1. β-Si3N4(0001) with 6.0 NH2 and 6.0 NH per nm², surface N atom (bonded to H and Si, and to Si of the adsorbate; accepting an H bond from N, donating an H bond to N; level with the adsorbate-free surface's top heavy atom) beside the adsorbed product of the step N-H* + SiPh(OMe)3 → N-SiPh(OMe)2* + MeOH, coverage 0.67 per nm²: r²SCAN+rVV10 (remark: the product may have lower forms) bonded N–H distance 1.03 Å, bonded N–Si distance 1.73 Å, N(surface)-Si(adsorbate) bond distance 1.70 Å, H···acceptor distance of the hydrogen bond accepted from N 2.39 Å, length of the hydrogen bond donated to nitrogen, measured between H and the acceptor 1.94 Å